Computed values

Task: estimate the HSE06 result for a (112̄0) slab of SSc₂Se (space group R3m, no. 160) (10.9 Å thin film).
Answer: density of states within about 0.2 eV of the Fermi level 0.434 states/eV per atom

Task: estimate the r2SCAN+rVV10 result for a (100) slab of MgNiP (space group P4/nmm, no. 129) (7.5 Å thin film).
Answer: density of states within about 0.2 eV of the Fermi level 0.534 states/eV per atom

Q: What does HSE06 give for Ag₄La₅Sn (space group P4/mmm, no. 123)?
A: The density of states within about 0.2 eV of the Fermi level is 0.753 states/eV per atom.

Task: estimate the rev-vdW-DF2 result for a (110) film of MoO2 (about 10 Å thick).
Answer: density of states within about 0.2 eV of the Fermi level 0.437 states/eV per atom

Task: estimate the PBEsol result for a (110) slab of AlPt₅ (space group C2/m, no. 12) (10.9 Å thin film).
Answer: density of states within about 0.2 eV of the Fermi level 0.992 states/eV per atom

Q: What does HSE06 give for Ti5WRu4 (space group P4/mmm)?
A: The density of states within about 0.2 eV of the Fermi level is 0.308 states/eV per atom.

Task: estimate the PBEsol result for C₅HfNbTi₃ (space group I4mm, no. 107).
Answer: density of states within about 0.2 eV of the Fermi level 0.231 states/eV per atom, shear modulus (Hill average) 197.9 GPa, Young's modulus (Hill average) 477.4 GPa, elastic constant C11 529.8 GPa, elastic constant C12 163.2 GPa and elastic constant C13 118.5 GPa

Q: What does HSE06 give for a (100) slab of CInZr₃ (space group C2/m, no. 12) (9.7 Å thin film)?
A: The density of states within about 0.2 eV of the Fermi level is 0.516 states/eV per atom.

Task: estimate the r2SCAN result for the (110) surface of Pd8Si2P (space group C2/m) (7.7 Å film).
Answer: density of states within about 0.2 eV of the Fermi level 0.374 states/eV per atom

Task: estimate the PBEsol result for the (11-20) surface of BaZnSi (space group P63/mmc) (6.4 Å film).
Answer: density of states within about 0.2 eV of the Fermi level 0.687 states/eV per atom

Task: estimate the HISS result for a (001) slab of MnMo₅Nb₆ (space group Immm, no. 71) (13.4 Å thin film).
Answer: density of states within about 0.2 eV of the Fermi level 0.677 states/eV per atom

Task: estimate the HSE06 result for a thin film exposing the (100) face of Au₂BaMgZn (~9 Å thick, outermost Au replaced by Cd).
Answer: density of states within about 0.2 eV of the Fermi level 0.553 states/eV per atom

Task: estimate the HSE06 result for Au₂InZn₂ (space group I4/mmm, no. 139).
Answer: density of states within about 0.2 eV of the Fermi level 0.286 states/eV per atom

Q: What does PBEsol give for a (001) slab of Co₂FeSe₄ (space group C2/m, no. 12) (5.3 Å thin film)?
A: The density of states within about 0.2 eV of the Fermi level is 0.903 states/eV per atom, the spin polarisation near the Fermi level is -12.07 % and the largest spin moment on one atom is 1.337 μB.

Task: estimate the HISS result for a (100) slab of MoSiZr (space group Pnma, no. 62) (13.9 Å thin film).
Answer: density of states within about 0.2 eV of the Fermi level 0.401 states/eV per atom

Q: What does r2SCAN give for a thin film exposing the (100) face of Ag₅InSr (slab thickness of about 7 Å)?
A: The density of states within about 0.2 eV of the Fermi level is 0.327 states/eV per atom.

Q: What does PBEsol give for a (101) slab of Ba₃Mg₂ (space group P4/mmm, no. 123) (8.4 Å thin film)?
A: The density of states within about 0.2 eV of the Fermi level is 1.403 states/eV per atom.

Q: What does HLE17 give for a (112̄0) slab of Al₂Ba₂Pt (space group R3̄m, no. 166) (8.6 Å thin film)?
A: The density of states within about 0.2 eV of the Fermi level is 0.900 states/eV per atom.

Task: estimate the r2SCAN result for a (100) slab of Ni₃Pt₄Sn (space group I4/mmm, no. 139) (7.8 Å thin film) (remark: doubtful: the cell isn't fully relaxed).
Answer: density of states within about 0.2 eV of the Fermi level 0.761 states/eV per atom, spin polarisation near the Fermi level -50.18 % and largest spin moment on one atom 1.023 μB

Q: What does PBEsol give for a thin film exposing the (0001) face of MoRu₂ (~13 Å thick, outermost Ru replaced by Fe)?
A: The density of states within about 0.2 eV of the Fermi level is 1.416 states/eV per atom, the spin polarisation near the Fermi level is -47.80 % and the largest spin moment on one atom is 2.567 μB.

Task: estimate the HSE06 result for the (100) surface of Zr2Co2Sn (space group P4/mbm) (7.1 Å film).
Answer: density of states within about 0.2 eV of the Fermi level 0.612 states/eV per atom

Q: What does r2SCAN+SOC give for a (001) slab of Ga₂Ge₄Ir₄Sr (space group I4̄2m, no. 121) (8.9 Å thin film)?
A: The density of states within about 0.2 eV of the Fermi level is 0.473 states/eV per atom.

Task: estimate the r2SCAN+SOC result for a (010) slab of Ga₂LaSr (space group P2₁/m, no. 11) (6.5 Å thin film).
Answer: density of states within about 0.2 eV of the Fermi level 0.783 states/eV per atom

Task: estimate the r2SCAN result for a (101̄0) slab of Ca₂Ir₃V (space group P6₃/mmc, no. 194) (4.7 Å thin film).
Answer: density of states within about 0.2 eV of the Fermi level 0.943 states/eV per atom

Task: estimate the HSE06 result for AlLa₂Pt (space group R3m, no. 160).
Answer: density of states within about 0.2 eV of the Fermi level 0.747 states/eV per atom and mean Fermi velocity 3.507 10⁵ m/s

Task: estimate the PBEsol result for Ti2TaMo6 (space group C2/m).
Answer: density of states within about 0.2 eV of the Fermi level 0.845 states/eV per atom

Q: What does N12 give for AgBaMg (space group I4/mmm, no. 139)?
A: The density of states within about 0.2 eV of the Fermi level is 0.800 states/eV per atom.

Task: estimate the HSE06 result for a (100) slab of LiO₃ (space group Imm2, no. 44) (8.2 Å thin film).
Answer: density of states within about 0.2 eV of the Fermi level 0.347 states/eV per atom

Q: What does r2SCAN give for AsC₂SiTi₄ (space group P6̄m2, no. 187)?
A: The density of states within about 0.2 eV of the Fermi level is 0.398 states/eV per atom.

Q: What does PBEsol give for a (112̄0) slab of AuIn₂Ni (space group P3̄m1, no. 164) (8.3 Å thin film)?
A: The density of states within about 0.2 eV of the Fermi level is 0.445 states/eV per atom.

Q: What does PBEsol give for a (101) slab of FeTa₄Zn (space group P4/mcc, no. 124) (7.8 Å thin film)?
A: The density of states within about 0.2 eV of the Fermi level is 1.160 states/eV per atom.

Task: estimate the HSE06 result for the (100) surface of YFePdSi2 (space group I-4m2) (7.9 Å film).
Answer: density of states within about 0.2 eV of the Fermi level 0.315 states/eV per atom, spin polarisation near the Fermi level 28.33 % and largest spin moment on one atom 2.577 μB